1. bare Ru(0001), band of the rock of CH3 bonded to N (the highest in wavenumber of 3 such; one mode per cell) at the reacting site before the step NMe2* → MeN=CH2* + H* (earlier: NMe2 is adsorbed alone), 1.0 nm² cell: r²SCAN+rVV10 portion of the band attributable to the stated motion 73 %